Calculated properties

| Compound | Space group | Functional | Result |
|---|---|---|---|
| Ta₄ReNi₄Os | P4/mmm, tetragonal | PBE | formation energy -0.34 eV per atom |
| NaBaBi | P6̄2m, hexagonal | r2SCAN | electronic permittivity by r2SCAN 9.52 |